Computed values

With HISS, we obtain for the S_N defect near the interface of SiO<sub>2</sub> with the polar faces of GaN (3.9 Å into the GaN from interface 1, the Ga face, (0001), of GaN against SiO2) (remark: one site in one model; shallow levels aren't counted) a preferred charge state in the p-type limit (Fermi level at the GaN VBM) of 1 e and a lowest-energy charge state with the Fermi level at the GaN CBM of -1 e. With r²SCAN, we obtain for interstitial O in the near-interface region of the Al<sub>2</sub>O<sub>3</sub>/GaN(0001) system (5.9 Å into the GaN from interface 1, the Ga face, (0001), of GaN against Al2O3, bonded to 4 Ga at charge +2, bonded to 3 Ga + 1 N at charge 0) (remark: one site in one model; shallow levels aren't counted; includes a wider rearrangement of the stack; the defect moves or rebonds away from this site) a preferred charge state in the p-type limit (Fermi level at the GaN VBM) of 2 e and a lowest-energy charge state with the Fermi level at the GaN CBM of 0.00 e.